DFT results

CaO6Sc2Zr (space group R3), under 5 GPa | r2SCAN+D3(BJ) | static permittivity 15.8
Ag3SSe3Ta (space group R3m) | r2SCAN+D3(BJ)-ATM | static permittivity 5.4
CaGe2O5 (space group P-1) | r2SCAN | static permittivity 11.3; vs lab value: CaGe2O5 (phase not stated): static permittivity = 10.9 (ceramic, at 10 GHz)
BaO6PtSe (space group P312), lattice fixed to that of BaPtTeO6 | PBEsol | static permittivity 12.4
Al2LuO6Sc (space group R3) | PBEsol | static permittivity 15.6
O16Sn7Zr (space group P1) | PBEsol (remark: doubtful: the cell isn't fully relaxed) | static permittivity 18.5
CdGa2S4 (space group P-42m) | r2SCAN | static permittivity 8.8; vs lab value: CdGa2S4 (I-4): static permittivity = 12.3 (in the basal plane, 300 K)
AsCa4Mg2Sb3 (space group Cm) | PBEsol (remark: doubtful) | static permittivity 17.7